First-principles data

| crystal | symmetry | theory | result |
|---|---|---|---|
| Fe₃O₁₂PdY₄ | No. 14 | r2SCAN | volume 11 Å³ per atom |
| FeKMo₂O₈ | No. 164 | r2SCAN+U | net magnetic moment 0.0 μB per atom |